r2SCAN + spin-orbit coupling gives V2CrCo (P4/mmm, #123) a magnetic anisotropy constant K of 0.065 MJ/m³, an E_MAE of 0.0050 meV per magnetic atom, a μ₀H_a of 0.57 T, a magnetic hardness parameter κ of 0.99 and a theoretical limit of the magnetic energy product (BH)_max of 17 kJ/m³.
DFT-r2SCAN gives Ca5Au2Cd (I4/mcm, #140) an electric field gradient V_zz at Au of -10.7 ×10²¹ V/m², an EFG asymmetry parameter η at the Au site of 0.07, a modulus of the gold nuclear quadrupole coupling e²Qq/h of 141 MHz and a frequency of the uppermost Au NQR line of 70.7 MHz.
r2SCAN + spin-orbit coupling predicts that FeCo3Ga2 (P4/mmm) has a local orbital moment on Fe for spin quantisation along the c axis of 0.048 μB and an orbital moment μ_L of Fe for spins parallel to the a axis of 0.045 μB.
r2SCAN + spin-orbit coupling predicts that KVAsI6 (P312, #149) has an orbital moment μ_L of V for spins parallel to [0.04 0 1] of 0.016 μB, an orbital moment μ_L of I for spins parallel to [0.04 0 1] of 0.004 μB and an orbital magnetic moment of iodine with spins along [120] of 0.004 μB.
r2SCAN+U predicts that Cu6CrO8 (Pm-3, #200) (T/K = 600) has a frequency ω at which the normalized cumulative κ_L reaches 50% of 65 cm⁻¹ and a frequency ω at which the normalized cumulative κ_L reaches 90% of 192 cm⁻¹.
r2SCAN + spin-orbit coupling predicts that NiPt6Sn (P4/mmm) has a local orbital moment on Ni for spin quantisation along the c axis of 0.038 μB and an orbital magnetic moment of nickel with spins along the b axis of 0.040 μB.
r2SCAN shifted to the HSE06 gap gives Sr2PtN2 (I4/mmm, #139) a direct absorption onset at α = 1 μm⁻¹ of 1.49 eV.
DFT-r2SCAN predicts that La8RuAu2C (P-1, #2) has a modulus of the gold nuclear quadrupole coupling e²Qq/h of 145 MHz and a frequency of the uppermost Au NQR line of 72.4 MHz.
r2SCAN+rVV10 predicts that ordered BaTe0.5Se2.5 (Cm, #8) has an rms displacement of Ba along the a axis at 298 K of 0.120 Å, a √⟨u_b²⟩ of Ba at 298 K of 0.138 Å, a square root of the c-axis mean-square displacement (MSD) of Ba at 298 K of 0.133 Å, an rms displacement of Te along the a axis at 298 K of 0.133 Å, a √⟨u_b²⟩ of Te at 298 K of 0.112 Å and a square root of the c-axis mean-square displacement (MSD) of Te at 298 K of 0.120 Å.
DFT-r2SCAN predicts that Ba6Sn2N (P21/c) has a VB effective density of states at 300 K of 5.3e+18 cm^-3.
r2SCAN+rVV10 with HSE06 band edges gives the Bi2Sn2O7 (110) (Fd-3m)/ZrO2 (110) (Pca21) heterointerface (remark: this method missed its lab check) a conduction-band edge of Bi2Sn2O7 above that of ZrO2 of -2.09 eV.
r2SCAN + spin-orbit coupling predicts that CrPt6Zn (P4/mmm, #123) has a magnetic anisotropy constant K of -1.33 MJ/m³ and an E_MAE of -0.98 meV per magnetic atom.
r2SCAN + spin-orbit coupling predicts that holes in indium monosulfide (InS) (P-6m2, #187) has a S at carrier concentration 1e+21 cm⁻³ and T = 600 K of 49 μV K⁻¹.
DFT-r2SCAN predicts that copper metavanadate (CuV2O6) (C2/c, #15) (T/K = 300) has a median MFP of heat-carrying phonons of 4.5 nm and a median heat-carrier lifetime of 1.9 ps.
r2SCAN + spin-orbit coupling predicts that Ti4MnPd (P4/mmm) has a local orbital moment on Mn for spin quantisation along the c axis of 0.012 μB and an orbital moment μ_L of Mn for spins parallel to the a axis of 0.011 μB.
r2SCAN with HSE06 band edges predicts that a Nb-on-Hf substitution (Nb_Hf) in Hf2ON2 (I4/mmm, #139) (remark: further charges may be stable) has a donor level (+1/0) above E_v of 2.43 eV and a donor level (+1/0) below E_c of 0.60 eV.
HSE06 + spin-orbit coupling predicts that electrons in Li2CeP2 (P-3m1, #164) (remark: The electrons are so heavy that they may hop rather than move in bands, which the calculation assumes) has a S at carrier concentration 1e+18 cm⁻³ and T = 900 K of -112 μV K⁻¹, a S at carrier concentration 1e+19 cm⁻³ and T = 900 K of -678 μV K⁻¹, a S at carrier concentration 1e+20 cm⁻³ and T = 900 K of -494 μV K⁻¹ and a S at carrier concentration 1e+21 cm⁻³ and T = 900 K of -297 μV K⁻¹.
DFT-r2SCAN predicts that SrAuAl (P213, #198) has a modulus of the gold nuclear quadrupole coupling e²Qq/h of 453 MHz and a frequency of the uppermost Au NQR line of 227 MHz.
r2SCAN with HSE06 band edges gives W on As's site in NaW2O5(AsO4) (P212121) (in the growth that favours it most) (remark: further charges may be stable) a defect formation energy E^f for a mid-gap Fermi level of -0.27 eV.
r2SCAN+rVV10 with HSE06 band edges predicts that Mo on Hf's site in HfMo2O8 (P-31c) (site 2b at 0 0 0, in the growth that favours it most) has a defect formation energy E^f for a mid-gap Fermi level of 0.32 eV.
DFT-r2SCAN gives Ho(CH3ON)2(HCO2)3 (C2, #5) an rms displacement of Ho along the a axis at 298 K of 0.083 Å, a √⟨u_b²⟩ of Ho at 298 K of 0.098 Å, a square root of the c-axis mean-square displacement (MSD) of Ho at 298 K of 0.093 Å, an rms displacement of C along the a axis at 298 K of 0.143 Å, a √⟨u_b²⟩ of C at 298 K of 0.143 Å and a square root of the c-axis mean-square displacement (MSD) of C at 298 K of 0.132 Å.
r2SCAN + spin-orbit coupling predicts that tetradymite (Bi2Te2S) (remark: The undoped crystal's own electrons and holes change the coefficient by 10 μV/K or more up to 10¹⁸ per cm³ at 300 K, up to 10¹⁹ at 600 K and up to 10²⁰ at 900 K, and the second set's often at heavier doping and lower temperature too. Those values, of which some even have their sign reversed, hang on the gap, and on giving electrons and holes the same relaxation time. r2SCAN usually makes a gap too narrow. HSE06 gives these bands a gap of 0.18 eV) has an intrinsic Seebeck coefficient along the a axis at 600 K of -81 μV K⁻¹ and an intrinsic Seebeck coefficient along the a axis at 900 K of -57 μV K⁻¹.
r2SCAN + spin-orbit coupling gives ZrMnGe2 (P4/nmm, #129) a local orbital moment on Mn for spin quantisation along the c axis of 0.014 μB and an orbital moment μ_L of Mn for spins parallel to the a axis of 0.015 μB.
DFT-r2SCAN gives B3 beryllium telluride a max. EO coefficient r_ij of 0.09 pm/V, a largest product of the cubed refractive index and the Pockels coefficient of 1.62 pm/V and a largest n³r divided by the dielectric constant along the field of 0.20 pm/V.